Computed values

Formula, Symmetry, System, Theory, Remark, Transition level above the valence band top at +2% biaxial strain in the (001) plane (0/-1) [eV]
hexagonal La2O3, P-3m1, "Cr on La's site, in its lowest form at each charge", HSE06, the supercell may bias an open shell's anisotropy; a charge isn't stable at this strain; not checked against measurements, 2.526
α-quartz SiO2, P3221, "As_Si-V_O, lowest formation energy configuration for each q", HSE06, the supercell may bias an open shell's anisotropy; it may have changed its form; not checked against measurements, 5.328